At the DD-r²SCANH with spin-orbit coupling level, Mg2TeS (space group No. 122) shows a difference between the lowest direct and fundamental band gaps (E_dir − Eg) in DD-r2SCANH of 0.00 eV.

According to DD-r²SCANH, K2MgO2 (space group Ibam) has a difference between the lowest direct and fundamental band gaps (E_dir − Eg) in DD-r2SCANH of 0.38 eV.

According to DD-r²SCANH with spin-orbit coupling, CaBi2O6 (space group P-31m) has a difference between the lowest direct and fundamental band gaps (E_dir − Eg) in DD-r2SCANH of 0.19 eV.

According to DD-r²SCANH with spin-orbit coupling, palmierite-type V2Ba3O8 has a difference between the lowest direct and fundamental band gaps (E_dir − Eg) in DD-r2SCANH of 0.18 eV.

According to DD-r²SCANH with spin-orbit coupling, Cd3Te2O6Cl2 (space group No. 12) has a difference between the lowest direct and fundamental band gaps (E_dir − Eg) in DD-r2SCANH of 0.02 eV.

According to DD-r²SCANH with spin-orbit coupling, Ta6Sr4O19 (space group No. 197) has a difference between the lowest direct and fundamental band gaps (E_dir − Eg) in DD-r2SCANH of 0.00 eV.

According to DD-r²SCANH with spin-orbit coupling, alarsite (AlAsO4) has a difference between the lowest direct and fundamental band gaps (E_dir − Eg) in DD-r2SCANH of 0.08 eV.

At the DD-r²SCANH with spin-orbit coupling level, VMgAgO4 (space group No. 62) shows a difference between the lowest direct and fundamental band gaps (E_dir − Eg) in DD-r2SCANH of 0.12 eV.